Calculated properties

Calculations on the (010) surface of SrMgZn2F8 [Cmmm] (10.6 Å film) with HSEsol yield an IP of 9.1 eV.

With DFT-PBEsol, we obtain for Hg substituting for Al in Au5Ag4Al [P4/mmm] (1 in 4) a substitutional energy of 1.4 eV.

With DFT-HSE06, we obtain for a (110) slab of Al1 Mg1 Ni1 Pt1 [#216] (slab thickness = 8.5 Å) (remark: doubtful: it includes the strain energy of another functional's geometry) a surface energy of 1.3 J/m^2.

Calculations on a (001) slab of Au6 Cu5 Ni1 [#71] (slab thickness = 17.9 Å) with DFT (LDA) yield an electronic DOS in a window of about ±0.2 eV centered on the Fermi energy of 0.339 states/eV per atom.

With DFT-HSE06, we obtain for an arsenic-for-nitrogen substitution (site 2 of 2) in In3 N1 P2 [#8] (site fraction 1/6) a substitutional energy of -1.3 eV.

With DFT (LDA), we obtain for Sn4Ge4Se5Te3 [Pm] a hole effective mass (harmonic mean over directions) of 0.366 m_e.

Calculations on a (110) slab of Ca1 In1 La1 Zn1 [#216] (slab thickness = 8.0 Å) with HISS yield a work function of 3.5 eV.

Calculations on Ag2 Au3 [#83] with DFT-PBEsol (remark: without LO-TO splitting) yield a maximum zone-center phonon frequency (no LO-TO splitting) of 164 cm^-1.

Calculations on an indium-for-cadmium substitution (site 2 of 5) in Cd5 S8 Zn3 [#156] (site fraction 1/15) with DFT-PBEsol yield a substitutional energy of 0.9 eV.

With HISS+SOC, we obtain for a (100) slab of Hf1 Sn1 Zr1 [#62] (slab thickness = 11.7 Å) (remark: doubtful: it includes the strain energy of another functional's geometry) a surface energy of 1.8 J/m^2.

With DFT-PBEsol, we obtain for N2 O1 Ta1 Y1 [#26] (remark: doubtful) a conduction-band effective mass of 1.02 m_e.

Calculations on Rh1 Sr2 Zn1 [#160] with HSE12s yield a calculated electronic band gap of 0.0 eV.

Calculations on a neutral selenium-on-phosphorus antisite in La3 P1 Se2 [#12] (36 atoms per supercell, pure elements as reference) with DFT-PBEsol yield a defect formation energy of -0.7 eV.

With mBEEF, we obtain for Al2 Mn1 Si1 [#194] an electronic DOS in a window of about ±0.4 eV centered on the Fermi energy of 0.451 states/eV per atom.

With optB86b-vdW, we obtain for a neutral Hg interstitial in Cd5Hg3Se6Te2 [P1] (32-atom cell) a calculated occupied-unoccupied gap of 0.000 eV.

Calculations on a (10-10) slab of Ge1 S1 Sc2 [#166] (slab thickness = 6.4 Å) with DFT-PBEsol yield a surface energy of 1.6 J/m^2.

With MACE-MPA-0+D3(BJ) (machine-learned potential), we obtain for Al4 In1 Sb5 [#44] a ΔHf of -0.1 eV per atom.

With DFT (LDA), we obtain for a phosphorus-for-sulfur substitution (next to 1 Mo and 2 Ti) in Mo2 S3 Se3 Ti1 [#8] (site fraction 1/9) (remark: doubtful: it includes the strain energy of another functional's geometry) a substitutional energy of 2.1 eV.

Calculations on C2 Mo3 N2 Zr1 [#12] with DFT-PBEsol yield a lowest q = 0 optical phonon frequency ν_opt (minus sign if imaginary) of 166.7 cm^-1.

Calculations on a neutral native germanium interstitial in Ca1 Ge2 Rh2 [#139] (25 atoms per supercell, pure elements as reference) with DFT-r2SCAN yield a defect formation energy of 3.8 eV.

With DFT-PBEsol, we obtain for a neutral native oxygen interstitial in Ba2 Fe1 La1 O6 [#225] (30-atom simulation cell) (remark: not the ground state) a cell spin magnetic moment of 9 μ_B and a highest spin magnetic moment among all atomic sites of 2.297 μ_B.

With DFT (LDA), we obtain for the (100) surface of InAlAsSb [Pmn21] (15.1 Å film) an IP of 5.1 eV.

With DFT-r2SCAN, we obtain for a (11-20) slab of Ni1 Sb2 Sn1 [#156] (slab thickness = 4.1 Å) a calculated electronic band gap of 0.0 eV.

With PET-MAD-S 1.6 (machine-learned potential), we obtain for Ba2 Cd1 P2 [#36] an atomic volume of 31 Å³ per atom.